Crystal; Symmetry; Functional; Heat of formation [eV atom⁻¹]
ScHf2Co4Si4; Immm; r2SCAN meta-GGA; -0.74
orthorhombic CaY2Te4; Cmcm; r2SCAN+rVV10; -1.72
monoclinic Fe3Pd6Au; P2_1/m; r2SCAN meta-GGA; -0.12
triclinic Pd8BiSb2; P-1; r2SCAN meta-GGA; -0.37
orthorhombic Sr3AlSb3; Pnma; r2SCAN+rVV10; -1.06
orthorhombic Ru2Al; Cmcm; r2SCAN meta-GGA; -0.39
V2Mn2Co2GeSi; P-4m2; r2SCAN meta-GGA; -0.28
monoclinic Zr2PtGe2; C2/m; r2SCAN meta-GGA; -0.94
monoclinic C6H15N3O9; P2_1; r2SCAN+rVV10; -0.62
rhombohedral Rb3InNp3S8; R-3m; r2SCAN+rVV10; -1.67
tetragonal PdAg2Zn; P4/mmm; r2SCAN meta-GGA; -0.20
triclinic C20H20AsF6O4S12; P-1; r2SCAN+rVV10; -0.33
cubic SrYB12; Fm-3m; r2SCAN meta-GGA; -0.50
monoclinic Sc4Hf4Zr; C2/m; r2SCAN meta-GGA; 0.04
Ba3Mg20In14; Pm-3m; r2SCAN meta-GGA; -0.28
V3MnGa; C2/m; r2SCAN meta-GGA; -0.17
monoclinic BaLa(BO3)2; C2/c; r2SCAN meta-GGA; -2.92
tetragonal Rh4PtIn5; P4/mmm; r2SCAN meta-GGA; -0.51
cubic Cu3Ir4O12; Im-3; r2SCAN meta-GGA; -0.79
orthorhombic Hf3Rh2Si3; Cmcm; r2SCAN meta-GGA; -1.04
hexagonal TmCuSn; P6_3/mmc; r2SCAN meta-GGA; -0.59
monoclinic C5HN9O4; P2_1/c; r2SCAN+rVV10; 0.19
tetragonal CaLa4N4; I4/m; r2SCAN meta-GGA; -1.33
cubic Er2MgS4; Fd-3m; r2SCAN meta-GGA; -2.20
hexagonal La3Ni2RhSn3; P-62m; r2SCAN meta-GGA; -0.74
Lu(HSeO3)(SeO3)·2H2O; P212121; r2SCAN+rVV10; -1.49
CaPbSn2Cl8; P-1; r2SCAN+rVV10; -1.63
orthorhombic Cd(SO2)2(AsF6)2; Fdd2; r2SCAN meta-GGA; -1.98
tetragonal Ti4ZnSi7; I-4m2; r2SCAN meta-GGA; -0.51
tetragonal CrPt5P; P4/mmm; r2SCAN meta-GGA; -0.42
YMgCo4; F-43m; r2SCAN meta-GGA; -0.07
triclinic AcBN2; P-1; r2SCAN meta-GGA; -1.50